First-principles data

Within PBE0-D3(BJ), the gas-phase reaction WO2Cl2 + H2O → WO2Cl(OH) + HCl (remark: not checked against measurements) is found to have a reaction enthalpy change, ΔH_rxn (298 K) of 17.3 kJ mol⁻¹ and a reaction entropy at 298 K and 1 bar of 6 J/(mol K).
Within ωB97M-V/C-PCM//B3LYP-D4, the aqueous cleavage of the Si-O bond of SiF3-OSi(CH3)3 (a cluster model of a silylated oxide or low-k film) by H3PO4 (3 further explicit waters, etchant at 1 mol/L, associative path) (remark: this method missed its lab check; in ωB97M-V/SMD it lies below a neighboring minimum, so is no barrier from that side) is found to have a ΔG(separated reactants → H-transfer TS3) at 25 °C of 28.5 kJ mol⁻¹.
Within optB88-vdW//r2SCAN+rVV10, the reaction [C2F3O2]* + Ru(tmm)(CO)3 → [C2F3O2]Ru(tmm)(CO)2* + CO (Ru(tmm)(CO)3 = tricarbonyl(trimethylenemethane)ruthenium) at a full inhibitor layer of CF3COOH (bound by CF3COOH → C2O2F3* + ½ H2; 6.3 per nm²), less one molecule per cell, on bare Ru(0001) slab (1.57 nm² cell) (remark: not checked against measurements; a higher saddle may lie on the way; an unconfirmed saddle) is found to have a transition-state level, with the zero of energy at the separated reactants of 2.14 eV and an activation energy Ea referenced to the adsorbed state of 2.58 eV.
Within r2SCAN+rVV10, SiH3(NMe2) adsorbed on Si0.5Ge0.5(100), with OH on each dimer's Si and H on its Ge, on alternate sides of the row (coverage 0.82 per nm², intact) (remark: one random arrangement of the alloy) is found to have an adsorbate net charge from Bader analysis of 0.06 e and a ΔE_vac on adsorption of -0.33 eV.
Ni/1T-ZrS₂ monolayer with one upper-face S monovacancy (one Ni atom, no substrate) was studied in RPBE on r2SCAN+rVV10 geometries (remark: the same calculation in r2SCAN+rVV10 missed its lab check), where its depth of the deepest binding site below the free-atom energy (positive if bound) equals 4.15 eV, its saddle-point energy for passing through, measured from the free-atom limit equals -1.96 eV, its energy relative to an adatom on the pristine sheet at its deepest site equals -0.18 eV and its ΔETS for passing through the sheet (ref. adatom on pristine sheet) equals 2.00 eV.
An O atom (bonded to 2 Ga and 2 Zn; 2.52 Å from the defect) at interstitial H (charge -1; as H on metal; nearest metals Ga at 1.7 Å, Zn at 1.8 Å, Zn at 2.7 Å, Ga at 3.0 Å and Ga at 3.1 Å) in amorphous InGaZnO_x (In/Ga/Zn molar ratio 2/2/1) was studied in r2SCAN (remark: such values missed their lab check; a learned potential made the glass; usually not the lowest form at this charge), where its nuclear quadrupole coupling constant C_Q of ¹⁷O equals -2.88 MHz and its quadrupolar asymmetry equals 0.72.
Within CCSD(T)//ωB97X-D3(BJ), gaseous GeH(OMe)2 (name: hydridodimethoxogermanium) (remark: not checked against measurements) is found to have a vertical IP of 8.09 eV, an adiabatic ionisation energy of 6.96 eV, a vertical electron affinity (VEA) of 1.24 eV, an electron affinity E(optimized neutral) − E(optimized anion) of 2.14 eV and a vertical photodetachment energy of the anion of 2.82 eV.
Within r2SCAN-D4/SMD//B3LYP-D4 with no outer waters, the aqueous conversion of [RuO3(OH)(H2O)] (trigonal bipyramidal, doublet) to [RuO3(OH)] (tetrahedral, doublet) (balanced by liquid water) (remark: not checked against measurements) is found to have a ΔG⦵ at 25 °C of 3.6 kJ mol⁻¹.
An O atom (neighbours Zn at 1.89 Å (which has 4 O), Zn at 1.95 Å (5 O), In at 2.02 Å (5 O); 3.09 Å from the defect) at an O vacancy (charge +2; the missing O was bonded to 1 In, 1 Ga and 2 Zn; nearest metals In at 2.4 Å, Zn at 2.4 Å, Ga at 2.6 Å, Zn at 3.0 Å and Zn at 3.2 Å) in InGaZnO₄ quenched into the amorphous state at 270 K ps⁻¹ was studied in r2SCAN with a full core hole (remark: such values missed their lab check; a learned potential made the glass), where its defect-induced shift of the same atom's O K-edge onset equals -0.43 eV and its defect-induced shift of the same atom's O K-edge absorption centroid equals -0.17 eV.
Within HSE06 + Boltzmann transport with a constant relaxation time, Bi₂CoHf₆ [P6̄2m, hexagonal] (r2SCAN structure) (remark: the same calculation in r2SCAN missed its lab check on Hall coefficients for a constant mean free path; so anisotropic that a polycrystal's value can lie far from the mean) is found to have an ordinary low-field Hall coefficient RH for B ∥ a at 295 K (negative for electrons) of -2.21 ×10⁻¹⁰ m³/C, a low-field ordinary Hall coefficient RH at 295 K for B ∥ c of 44.4 ×10⁻¹⁰ m³/C and a directionally averaged low-field Hall coefficient R0 at T = 295 K of 13.3 ×10⁻¹⁰ m³/C.
Within PBEsol, substitutional S on Mo sites at the (103)[010] symmetric tilt grain boundary of C11b-MoSi₂ (one solute atom per 0.99 nm²) (remark: not checked against measurements) is found to have a segregation energy at the most stable site, relative to a substitutional site in bulk MoSi₂ (negative = favorable segregation) of -1.09 eV.
Within r2SCAN+rVV10, gallium-doped wurtzite Al₀.₆₇Sc₀.₃₃N (8.33% of cation sites) ((0001) film at 0% biaxial strain, one quasi-random Al28Sc16Ga4N48 cell, single domain) (remark: not checked against measurements) is found to have a C11 of 309 GPa, a C12 of 151 GPa, a C13 of 133 GPa, a C33 of 211 GPa and a C44 of 99 GPa.
Within HSE06, a Si dangling bond (backed by two Si and one O) with P in place of the Si near the interface of HfO2/SiO2 on Si(001) (0.5 Å into the Si from interface 4, the lower (001) face of Si against SiO2) (remark: one site in one model) is found to have a net spin moment of the cell at charge 0 of 0.00 μ_B, a length of the shortest bond formed by the P atom, with O, charge state 0 of 1.634 Å and an IAO-based partial atomic charge on P at total charge 0 of 0.36 e.
Within PBEsol, Ni on the Al site (Ni_{Al}) in sapphire (alumina) (charge +1) is found to have a Ni–O interatomic distance (3 closest O neighbours) of 1.89 Å, a radial force constant kr between Ni and each of its 3 nearest O neighbours of 8.3 eV/Å², a Ni–O distance (4th to 6th nearest O atoms) of 1.90 Å and a radial spring constant between nickel and the 4th to 6th closest oxygen atoms of 7.1 eV/Å².
Within r2SCAN, InAs (F-43m) with Mg replacing 1.56% of the In atoms (2.8×10²⁰ cm⁻³) (periodic array of neutral dopants, at the undoped r2SCAN+rVV10 lattice, no spin-orbit coupling) (remark: not checked against measurements) is found to have a band velocity at the Fermi surface normalized to the undoped band's (corrected for the dopant array's band folding) of 0.98, a band-unfolding weight on the Fermi surface of 99 %, a Mg character of the band at the Fermi surface of 0.2 % and a replaced-atom character of the undoped band at the Fermi surface of 0.4 %.
Within DD-RSH-CAM, the N interstitial (Nᵢ) in monoclinic gallium oxide (remark: a lower state may be missing; a charge may not be stable; a further charge may be stable; the guest may have taken a host atom's site; this method missed its lab check) is found to have a lowest thermodynamically stable charge state of -3 e.
Within B2GP-PLYP-D3(BJ)//ωB97X-D3(BJ), the gas-phase ion-pair formation e⁻ + AlCl(OiPr) → Al(OiPr)⁺ + Cl⁻ + e⁻ (remark: not checked against measurements) is found to have a thermochemical onset at 0 K of 7.91 eV.
Within ωB97M-V//ωB97X-D3(BJ), gaseous AsHI⁺ (cation of: hydridoiodoarsenic) is found to have a ground-state multiplicity of 1.
A Zn atom (bonded to 3 O; to 4 O without the defect; 3.90 Å from the defect) at an O vacancy holding one H (charge +1; as H on metal; the missing O was bonded to 1 In, 1 Ga and 2 Zn; nearest metals Ga at 1.8 Å, Zn at 1.9 Å, In at 2.4 Å, Zn at 2.6 Å and Ga at 3.6 Å) in amorphous In-Ga-Zn oxide (In:Ga:Zn = 1:3:2) was studied in r2SCAN (remark: not checked against measurements; a learned potential made the glass; without the cell's charged background, about 0.2 eV higher per unit of positive charge; with the core hole its sign may differ), where its Zn 1s XPS binding energy shift (initial-state approximation) referenced to the mean of all Zn sites in the defect-free film equals 0.84 eV and its initial-state ΔBE(Zn 1s) vs. the same atom without the defect equals 0.96 eV.
Within ωB97M-V/SMD//B3LYP-D4, the aqueous cleavage of the Si-Br bond of SiH(SiH3)2-Br (a cluster model of silicon after a halogen's etch) by HF (3 further explicit waters, etchant at 1 mol/L, direct path with no adduct) (remark: this method missed its lab check; rough, as its top isn't a saddle) is found to have a gas-phase electronic energy component of the Gibbs free energy of activation at 25 °C of -17.5 kJ mol⁻¹, an implicit-solvent correction to the activation free energy at 25 °C of -4.8 kJ mol⁻¹, a ZPE correction to the activation free energy at 25 °C of 6.2 kJ mol⁻¹, a thermal enthalpy contribution to the Gibbs free energy of activation at 25 °C of 3.7 kJ mol⁻¹ and an activation entropy term −TΔS‡ at 25 °C of 42.0 kJ mol⁻¹.
gas-phase SiH₂Cl₂ activation by RhCl(CO)₂ through oxidative addition to yield Rh(SiH₂Cl)Cl₂(CO)₂ was studied in transition-state theory with Eckart tunneling on ωB97M-V//ωB97X-D3(BJ) (remark: this method missed its lab check on rates; overstated, as the saddle lies below the reactants; may be far slower at low pressure), where its log10 rate constant (cm3 molecule-1 s-1, 100 °C, high-P limit) equals -11.7, its log10 rate constant (cm3 molecule-1 s-1, 200 °C, high-P limit) equals -12.5, its log10 rate constant (cm3 molecule-1 s-1, 300 °C, high-P limit) equals -13.0 and its log10 rate constant (cm3 molecule-1 s-1, 400 °C, high-P limit) equals -13.3.
Within r2SCAN+rVV10, the tetragonal (P42/nmc) phase of ZrO₂ doped with Y on 6.25% of cation sites, with 1.56% of the O sites vacant for charge compensation (clamped to the polar phase's (001) plane at +1% biaxial strain, in its own lowest orientation, one quasi-random Zr30Y2O63 cell) (remark: not checked against measurements) is found to have a calculated Eg (counting any defect levels) of 4.43 eV.
An N atom (bonded to 6 Ti at 2.09 to 2.13 Å; 4.2 Å into the electrode from the electrode's outer plane) in a stack of TiN(001)/a-SiO₂/TiN(001) (+1.7 O/nm²) was studied in r2SCAN ΔSCF (remark: atoms' shifts narrowly missed their lab check; one small model of the interface), where its N 1s binding energy relative to the Fermi level, calibrated to one measured line equals 397.22 eV and its relative N 1s binding energy (mean line inside the electrode set to zero) equals 0.00 eV.
The band of the rock of CH3 bonded to Si (mixed with the antisymmetric Si-C stretch of CH3 bonded to Si; the 2nd highest in wavenumber of 3 such; 2 modes per cell) at the reacting site after the step Ge-H* + SiMe3(NMe2) → Ge-SiMe3* + HNMe2 on Ge(100)-(2×1):H with one H bonded to each Ge of every dimer (1.3 nm² cell) was studied in rev-vdW-DF2 (remark: not checked against measurements; the product may have lower forms), where its infrared intensity per cell for polarization perpendicular to the surface equals 1.3 km/mol.